When the (10-10) surface of ScPt3Al2 (space group P63/mmc) (11.1 Å film) is calculated with PET-MAD-S 1.6 (machine-learned potential), the surface energy γ is 2.0 J m-2.
We ran SevenNet-l3i5 (machine-learned potential) on BaY2SeS2 (space group C2/m) and found that its B0 is 65 GPa.
When a neutral La interstitial in LaRuIrP2 (space group P4/nmm) (30-atom cell, from the pure elements) is calculated with DFT-r2SCAN, the E_form is 6.5 eV.
We ran PET-OMat-S (machine-learned potential) on tetragonal La2PdN2 (lanthanum palladium nitride) (space group I4/mmm) and found that its elastic constant C44 is 31.30 GPa, its Voigt-Reuss-Hill Poisson ratio ν_VRH is 0.283, its longitudinal sound velocity vl (polycrystalline) is 4.699 km/s, its transverse acoustic velocity vT in polycrystalline form is 2.584 km/s and its θD from the mean sound velocity is 327.1 K.
We ran DFT-r2SCAN on the Cr(Mo) defect in rhombohedral MoWS2Te2 (space group R3m) (1 in 4) and found that its computed E_gap (HOMO-LUMO) is 0.000 eV.
When the Va(La)^{0} defect (8-fold site) in tetragonal intermetallic La3YGa4 (space group P4/mmm) (32-atom cell, from the pure elements) is calculated with DFT (LDA) (remark: doubtful: it includes the strain energy of another functional's geometry), the E_form is 2.9 eV.
When Ru5Rh (space group P-6m2) is calculated with SOGGA, the electronic density of states near the Fermi level (within about 0.2 eV) is 0.886 states/eV per atom.
When a (100) slab of tetragonal ScAsS (space group P4/nmm) (5.5 Å film) is calculated with HISS, the work function is 5.1 eV.
When the Va(Ti)^{0} defect in tetragonal intermetallic MgTiPt6 (space group P4/mmm) (32-atom cell, from the pure elements) is calculated with DFT-HSE06 (remark: doubtful: it includes the strain energy of another functional's geometry), the E_form is 5.3 eV.
When a (10-11) slab of rhombohedral intermetallic Au2Ag3 (space group R-3m) (9.9 Å film) is calculated with DFT-HSE06, the electronic density of states near the Fermi level (within about 0.2 eV) is 0.258 states/eV per atom.
When a (010) slab of monoclinic Nb2Te3 (niobium telluride) (space group P2_1/m) (8.9 Å film) is calculated with HISS, the electronic density of states near the Fermi level (within about 0.2 eV) is 0.369 states/eV per atom.
When the H(i)^{0} defect in triclinic HfI4 (hafnium iodide) (space group P-1) (30-atom cell, Hf-rich) is calculated with DFT (LDA) (remark: doubtful: it includes the strain energy of another functional's geometry), the E_form is 1.3 eV.
When the Si(Sb) defect (site 2 of 3) in trigonal SbS (space group P-3m1) (1 in 24) is calculated with MACE-MPA-0+D3(BJ) (machine-learned potential), the substitution energy E_sub is 0.1 eV.
We ran evGW@r²SCAN on the Va(O)^{0} defect (site 3 of 4) in monoclinic YBa2B2O6Cl (space group P2_1/m) (48-atom cell) and found that its computed E_gap (HOMO-LUMO) is 4.412 eV.
When a (001) slab of cubic V4AgTe8 (vanadium silver telluride) (space group F-43m) (10.9 Å film) is calculated with DFT-PBEsol, the surface energy γ is 0.4 J m-2.
We ran DFT-HSE06 on a (110) slab of M-type TaGdO4 (9.6 Å film) and found that its ionization potential (IP) is 6.2 eV.
We ran rev-vdW-DF2 on a sheet of monoclinic TiHfS2Se2 (space group Pm) (1 layer) and found that its CBM depth below vacuum is 5.6 eV.
When the Cl(Se) defect (site 3 of 3) in triclinic Sc5TeSe5 (space group P-1) (1 in 15) is calculated with DFT-r2SCAN, the unit-cell parameter a is 5.547 angstrom, the unit-cell parameter b is 6.747 angstrom, the lattice constant c is 7.816 angstrom, the doped-site bond distance d_avg, averaged over the 5 nearest neighbours is 2.947 angstrom and the lattice volume change on a per-atom basis is 0.307 %.
When the Va(P)^{0} defect (site 1 of 3) in rhombohedral Al7P3As4 (space group R3m) (56-atom cell) is calculated with DFT-HSE06, the computed E_gap (HOMO-LUMO) is 0.000 eV.
We ran DFT-r2SCAN on a (100) film of intermetallic MgScZr (about 8 Å thick, with Cd for the outermost Mg) and found that its electronic density of states near the Fermi level (within about 0.2 eV) is 0.892 states/eV per atom.
We ran DFT-r2SCAN on the Va(Zn)^{0} defect (site 4 of 5) in tetragonal intermetallic Sr2Zn7Al (space group P-4m2) (30-atom cell) and found that its average nearest-neighbor outward relaxation at the defect site is -0.048 angstrom and its largest displacement magnitude among host-lattice atoms is 0.447 angstrom.
When the Al(Mg)^{0} defect (16-fold site) in rhombohedral intermetallic Mg5Al9 (space group R-3m) (56-atom cell, Mg-rich) is calculated with PET-OMat-S (machine-learned potential), the E_form is 0.4 eV.
We ran DFT-PBEsol on the Si(P) defect in rhombohedral Ba2AuP (barium gold phosphide) (space group R3m) (1 in 7) and found that its total spin moment ms of the cell is 1 μB and its largest atomic spin magnetic moment is 0.138 μB.
When a (100) film of Rb3NiO2 (rubidium nickel oxide) (about 9 Å thick, with K for the outermost Rb) is calculated with HISS, the largest atomic spin magnetic moment is 0.935 μB.
When F substituting for O (site 4 of 6) in ZrW2O8 (space group Pmn21) (1 in 32) is calculated with r²SCAN+rVV10 (remark: doubtful: it includes the strain energy of another functional's geometry), the substitution energy E_sub is 0.0 eV.
When a (010) slab of orthorhombic intermetallic TiTaW2 (space group Imm2) (9.0 Å film) is calculated with WC, the work function is 4.8 eV.
When a (11-20) slab of rhombohedral intermetallic BaZn2Al (space group R-3m) (6.6 Å film) is calculated with GAM, the electronic density of states near the Fermi level (within about 0.2 eV) is 0.552 states/eV per atom.
We ran DFT-PBEsol on monoclinic Ti4C2SnPb (space group P2/m) and found that its electronic density of states near the Fermi level (within about 0.4 eV) is 0.614 states/eV per atom, its GH is 65.26 GPa, its aggregate Young's modulus Y (VRH) is 168.1 GPa, its highest Γ-point phonon frequency of the simulation cell is 636.2 cm⁻¹, its ΔE_mix vs. R-3m Ti2CSn and R-3m Ti2CPb is 3.212 meV atom⁻¹ and its Voigt-Reuss-Hill Poisson ratio ν_VRH is 0.288.
We ran DFT-PBEsol on tetragonal intermetallic Ta3VW4 (space group P4/mmm) (remark: without LO-TO splitting) and found that its maximum zone-center phonon frequency (no LO-TO splitting) is 300 cm⁻¹.
When orthorhombic MgLaRhSi2 (magnesium lanthanum rhodium silicide) (space group F222) is calculated with MACE-MPA-0 (machine-learned potential), the atomic volume is 19 Å3/atom.
When the Ga(Ge) defect in orthorhombic ZrGe (zirconium germanide) (space group Pnma) (1 in 16) is calculated with DFT-HSE06 (remark: doubtful: it includes the strain energy of another functional's geometry), the substitution energy E_sub is 0.1 eV.
When orthorhombic ZrNbSb (zirconium niobium antimonide) (space group Pnma) is calculated with SOGGA11, the electronic density of states near the Fermi level (within about 0.4 eV) is 0.500 states/eV per atom.